Calculated properties

ScSbSe [P4/nmm, #129] by MACE-MPA-0 (machine-learned potential) → B0 56 GPa
PbGe8C [R3m, #160] by PET-OMAD-S (machine-learned potential) → B0 63 GPa
CoCuSn4 [P4/mmm, #123] by MACE-MPA-0 (machine-learned potential) → B0 68 GPa
V2Mn3Al [Cmmm, #65] by PET-OMat-S (machine-learned potential) → B0 139 GPa
Pr2Mn4Si3Ge [Amm2, #38] by MACE-MPA-0 (machine-learned potential) → B0 90 GPa
BaBiSbO6 [P312, #149] by MACE-MPA-0 (machine-learned potential) → B0 71 GPa
HfZrSbP [R3m, #160] by PET-OMat-S (machine-learned potential) → B0 112 GPa
La4S2TeSeH4 [C2/m, #12] by PET-OMAD-S (machine-learned potential) → B0 67 GPa
MgSc2Se4 [R-3m, #166] by rVV10 → B0 33 GPa
SrN3Cl [P21/m, #11] by PBEsol → B0 46 GPa
ScIrSn [F-43m] by MACE-MPA-0 (machine-learned potential) → B0 97 GPa
Sc3Bi2Se [Immm] by MACE-MPA-0 (machine-learned potential) → B0 62 GPa
As2SO [P-1, #2] by r2SCAN+D3(BJ) → B0 21 GPa
CaN2Cl2 [C2/m, #12] by MACE-MPA-0+D3(BJ) (machine-learned potential) → B0 10 GPa
SnGeSeTe [P4mm, #99] by SOGGA11 → B0 53 GPa
TiNbZr4Zn6 [I4/mmm, #139] by HSE06 → B0 117 GPa